Calculated properties

compound; symmetry; case; theory; result
(100) MgSn surface; Pmmn; 5.3 Å thick film; LDA; "mean nearest-neighbour (NN) spacing 2.896 angstrom; film thickness measured between the outermost atomic centers 3.304 angstrom; minimum distance between any two atoms 2.866 angstrom"
Sn2GeSiO8; P2/m; -; HSE06@PBE; calculated bandgap energy 2.9 eV